DFT results

zincblende aluminum arsenide, +1% (001) biaxial strain by GGA-PBE -> hole eff. mass (directional harmonic avg.) 0.216 m0, strain energy 1.499 meV/atom, average of the two in-plane principal stresses (tension taken as positive) 1.033 GPa
Ge2ZrTiO6 [I4mm] by mBJ -> hole eff. mass (directional harmonic avg.) 0.850 m0
Ga2Al5P2As5 [No. 160], uniaxially strained by -1.5% along [1-100] by GGA-PBE -> hole eff. mass (directional harmonic avg.) 0.214 m0, strain energy 1.812 meV/atom, uniaxial normal stress (compression negative) -1.663 GPa
B2NP [No. 187], pressurized to 1 GPa by GFN1-xTB (tight binding) (remark: doubtful) -> hole eff. mass (directional harmonic avg.) 0.206 m0
La4HfTi3O14 [No. 166], -1.2% (0001) biaxial strain by GGA-PBE -> hole eff. mass (directional harmonic avg.) 0.674 m0, strain energy 4.098 meV/atom, average of the two in-plane principal stresses (tension taken as positive) -3.940 GPa
ZnSc2O4 [No. 227] by GGA-PBE -> hole eff. mass (directional harmonic avg.) 0.950 m0
wurtzite gallium nitride [No. 186], biaxially strained by +2% in the (0001) plane, cell otherwise fixed by GGA-PBE -> hole eff. mass (directional harmonic avg.) 0.315 m0, strain energy 12.17 meV/atom, average of the two in-plane principal stresses (tension taken as positive) 7.935 GPa; vs measured: unstrained GaN (wurtzite, P63mc): hole mass = 0.8 m_e
Sc3InN4 [No. 11], uniaxially strained by +1.5% along [100] by r²SCAN -> hole eff. mass (directional harmonic avg.) 0.644 m0, strain energy 2.614 meV/atom, uniaxial normal stress (compression negative) 4.985 GPa